Calculations on the bond scission of adsorbed CH2CCHC that gives CHCCHC* and H* on iridium (111) with r²SCAN+rVV10//rev-vdW-DF2 (remark: not checked against measurements) yield a ΔE_rxn (species adsorbed separately) of 0.11 eV.
Calculations on isolated Bi atom on a suspended pristine GaS monolayer (at the saddle point for penetration through the sheet) with r²SCAN+rVV10 yield a structural deformation energy of the sheet of 5.14 eV.
With r²SCAN, we obtain for an O atom (bonded to 3 In; 3.12 Å from the defect) at an O vacancy holding one H (charge +1; as H on metal; the missing O was bonded to 3 In and 1 Zn; nearest metals Zn at 2.0 Å, In at 2.2 Å, In at 2.5 Å, In at 2.5 Å and In at 3.6 Å) in amorphous mixed oxide of indium, gallium and zinc in the atomic proportions 3:1:2 (remark: not checked against measurements; a learned potential made the glass; without the cell's charged background, about 0.2 eV higher per unit of positive charge; with the core hole its sign may differ) an initial-state contribution to the O 1s binding energy shift from the average over O atoms in the defect-free film of -0.60 eV and a defect-induced initial-state shift in the O 1s binding energy of the same atom of 0.06 eV.
With r²SCAN+rVV10, we obtain for perovskite SrTiO3 with 1 Mg for Ti and 2 La for Sr in 4 formula units (lowest arrangement found, stress-free, space group P1, pseudocubic axes a ≤ b ≤ c) (remark: not checked against measurements) a unit-cell edge length a of 3.910 Å, a unit cell parameter b of 3.911 Å, a cell parameter along the c axis of 3.912 Å, a volume per formula unit of 59.82 Å^3, an average cation–anion–cation bond angle between linked octahedra of 163.4 degrees and a maximum absolute deviation of the lattice angles α, β, γ from 90° of 0.3 degrees.
With GGA-PBEsol, we obtain for Y/Ta co-substituted Pca2₁ Hf0.5Zr0.5O2 (Y on 3.12% of cation sites, Ta on 3.12% of cation sites) (mechanically free, single SQS configuration Hf15Zr15YTaO64, uniform polarization flip, spacer layers turn polar and polar layers turn into spacers) (remark: not checked against measurements) an energy difference between the reversed and initial states at fixed dopant positions of -0.1 meV per formula unit and a Ps = ΔP/2 along the c axis of 54.0 μC/cm2.
Calculations on an isolated slab with 5 metal-atom layers built from bulk Fm-3m ZrO2 in the (111) orientation (at -3% biaxial strain, bare, held to its symmetry) with PBEsol on r²SCAN+rVV10 geometries (remark: not checked against measurements; keeps its phase only while its symmetry is held) yield a surface energy (mean of both faces, relative to the equally strained crystal) of 0.75 J/m2, an E − E_bulk(monoclinic P21/c, unstrained) of 387.3 meV per cation and a magnitude of the vacuum-level offset between the two faces of 0.00 eV.
Calculations on a Zn atom (bonded to 4 O; 3.62 Å from the defect) at interstitial H (charge +1; as a hydroxyl; nearest metals Zn at 2.5 Å, In at 2.6 Å, Ga at 2.7 Å, In at 2.8 Å and Zn at 2.9 Å) in amorphous In-Ga-Zn oxide (In:Ga:Zn = 1:1:4) with r²SCAN (remark: not checked against measurements; a learned potential made the glass; without the cell's charged background, about 0.2 eV higher per unit of positive charge; with the core hole its sign may differ) yield an initial-state contribution to the Zn 1s binding energy shift from the average over Zn atoms in the defect-free film of -0.04 eV and a defect-induced initial-state shift in the Zn 1s binding energy of the same atom of 0.05 eV.
With optB88-vdW//r²SCAN+rVV10, we obtain for the reaction [C5H13O2Si]* + Ru(tmm)(CO)3 → [C5H13O2Si]Ru(tmm)(CO)2* + CO (Ru(tmm)(CO)3 = tricarbonyl(trimethylenemethane)ruthenium) at a full inhibitor layer of trimethoxy(propyl)silane (bound by Si(nPr)(OMe)3 + H* → SiC5H13O2* + CH4O; 2.5 per nm²) on amorphous HfO2 surface bearing 6.7 OH groups per nm² (surface cell area 1.19 nm²) (remark: not checked against measurements; one patch of a glass that a learned potential made) an energy of the transition state with respect to the separated reactants of 1.07 eV, an Ea from the adsorbed state of 1.74 eV, a ΔE_rxn (separated reactants → adsorbed products) of 0.99 eV and a reaction energy from the separated reactants to the separated products of 1.01 eV.
With transition-state theory with Eckart tunneling on CCSD(T)//ωB97X-D3(BJ), we obtain for the gas-phase silylation SiH3N(CH3)2 + SiH2Cl2 → SiH3SiHCl2 + HN(CH3)2 (remark: not checked against measurements) a base-10 logarithm of the limiting high-pressure rate constant k∞ in cm³ molecule⁻¹ s⁻¹ at 100 °C of -35.2, a base-10 logarithm of the limiting high-pressure rate constant k∞ in cm³ molecule⁻¹ s⁻¹ at 200 °C of -30.9, a base-10 logarithm of the limiting high-pressure rate constant k∞ in cm³ molecule⁻¹ s⁻¹ at 300 °C of -28.1 and a base-10 logarithm of the limiting high-pressure rate constant k∞ in cm³ molecule⁻¹ s⁻¹ at 400 °C of -26.1.
Calculations on the reaction CHNH2* → CHNH* + H* on Al/Sc-terminated Al3Sc(111) with harmonic transition-state theory on RPBE//rev-vdW-DF2 yield a log10 k_fwd (s⁻¹) at 200 °C of 2.1, a log10 k_fwd (s⁻¹) at 300 °C of 4.1, a log10 k_fwd (s⁻¹) at 400 °C of 5.5 and a base-10 logarithm of the per-site reverse rate constant in s⁻¹ at 300 °C and unit coverages of 2.2.
Calculations on the reaction Si-O + HF → Si-F + H-O of one molecule with one Si-O bond in amorphous SiOCN with 11% H (modelled as Si40O40N18C10H14) (at one 1.63 Å bond picked as typical, with the attacked Si bonded to 2 O, 1 N and 1 C, and the leaving O to 2 Si at an angle of 126° to the bond) with PBE0-D3(BJ) on r²SCAN+rVV10 geometries (remark: barely checked against measurements; the glass is a bond-switching model; probably about 0.2 eV too low, to judge by coupled cluster on molecules; the attacked bond doesn't fully break) yield a TS energy (relative to the isolated molecule and bare glass) of 1.26 eV and an activation energy relative to the molecule's lowest-energy state next to the bond of 1.96 eV.
Calculations on MoOCl4 adsorbed on Mo(110) already carrying 14.3 Zn adatoms per square nanometre (supercell area of 1.12 nm²) with rev-vdW-DF2 yield a d(Cl_ads–Zn_surf), shortest of 2.46 Å, a d_max(Mo-Cl) within the adsorbate of 2.43 Å and a Mo–O bond length in the adsorbate of 1.66 Å.